Computed values

At the PET-MAD-S 1.6 (machine-learned potential) level, substitutional Zn on the Ga site (ZnGa) in L12 ScGa3 (on 1 of 24 sublattice sites) shows a ΔE_sub of 0.08 eV.
According to r2SCAN meta-GGA, substitutional Bi on the Te site (BiTe) (3-fold site) in BaYAgTe3 in Cmcm (on 1 of 18 sublattice sites) (remark: doubtful) has a ΔE_sub of 2.35 eV.
According to r2SCAN+rVV10+SOC, substitutional Au on the Cu site (AuCu) in Sc5Fe2Cu in Fmmm (on 1 of 4 sublattice sites) (remark: doubtful: it includes the strain energy of another functional's geometry) has a ΔE_sub of -1.78 eV.
At the HSE06 hybrid DFT level, substitutional Se on the P site (SeP) (site 3 of 6) in In3Ga4P6As in Imm2 (on 1 of 12 sublattice sites) (remark: doubtful: it includes the strain energy of another functional's geometry) shows a ΔE_sub of 0.76 eV.
According to r2SCAN+SOC, substitutional Cd on the Au site (CdAu) in Ca2Pd3AuSi4 in P-4m2 (on 1 of 4 sublattice sites) has a ΔE_sub of 0.92 eV.
At the r2SCAN+SOC level, substitutional Ga on the B site (GaB) in Nb2RuB2 in P4/mnc (on 1 of 16 sublattice sites) (remark: doubtful: it includes the strain energy of another functional's geometry) shows a ΔE_sub of 1.95 eV.
At the DFT (PBEsol) level, substitutional C on the N site (CN) (site 4 of 4) in TaNb2N3 in P-3m1 (on 1 of 24 sublattice sites) shows a ΔE_sub of 1.24 eV.
According to DFT (PBEsol), W substituting for Sc in ScPd5Al4 in P4/mmm (1 in 4) has a ΔE_sub of 2.86 eV.